Simulation summary

Calculations on an unsupported (111) nanosheet comprising 6 cationic layers of orthorhombic Pca21-ZrO₂ (P ∥ c, 1×2 supercell of area 92 Å², 2 OH⁻/H⁺ adsorbate pairs on the +/− polar faces, 2 Y on Zr sites plus 1 V_O, dopants in the first cation layer at the + face) with LDA on r2SCAN+rVV10 geometries (remark: not checked against measurements) yield a dopant formation energy with bixbyite Y₂O₃ as source and monoclinic ZrO₂ as sink of -1.033 eV per Y.